Calculated properties

According to SOGGA, orthorhombic Pt3Cu (Cmmm, orthorhombic) has a formation energy per atom of -0.1 eV per atom. At the vdW-DF-cx level, orthorhombic Ga4S4TeSe (Imm2, orthorhombic) (remark: doubtful: it includes the strain energy of another functional's geometry) shows a formation energy per atom of -0.7 eV per atom. According to MS2, tetragonal MoRu2Co (P4/mmm, tetragonal) has a formation energy per atom of 0.0 eV per atom. According to PET-MAD-S 1.6 (machine-learned potential), rhombohedral K2LiP (R3m, rhombohedral) (remark: doubtful: it relaxed to a cell whose proportions differ from the given one's by over 8%) has a formation energy per atom of -0.4 eV per atom. According to PBEsol, tetragonal Ba2RuSnO6 (P4/mmm, tetragonal) has a formation energy per atom of -2.1 eV per atom. At the RPA@r²SCAN level, rhombohedral BaSrSTe (R3m, rhombohedral) shows a formation energy per atom of -2.2 eV per atom. At the LDA level, NaAgPo (P4/nmm) shows a formation energy per atom of -0.4 eV per atom. According to PET-OMAD-S (machine-learned potential), BePbPAs (I212121) has a formation energy per atom of 0.0 eV per atom. At the SCAN+rVV10 level, monoclinic PtSiO3 (C2/m, monoclinic) shows a formation energy per atom of -1.8 eV per atom. At the PET-OMat-S+D3(BJ) (machine-learned potential) level, rhombohedral GeBiTe3 (R-3, rhombohedral) shows a formation energy per atom of -0.1 eV per atom. According to GAM, HfPd2Al (P63/mmc) has a formation energy per atom of -0.5 eV per atom. According to TPSS, tetragonal GeSi11 (P-4m2, tetragonal) (remark: doubtful: it includes the strain energy of another functional's geometry) has a formation energy per atom of 0.0 eV per atom. According to mBEEF, orthorhombic GePtO4 (Cmmm, orthorhombic) has a formation energy per atom of -1.2 eV per atom. According to optB86b-vdW, tetragonal AuAgIn4 (P4/mmm, tetragonal) (remark: doubtful: it includes the strain energy of another functional's geometry) has a formation energy per atom of -0.1 eV per atom. According to r2SCAN, monoclinic La2Zn2AlGa (Cm, monoclinic) has a formation energy per atom of -0.5 eV per atom. According to optPBE-vdW, rhombohedral InGa3BP5 (R3m, rhombohedral) (remark: doubtful: it includes the strain energy of another functional's geometry) has a formation energy per atom of -0.2 eV per atom.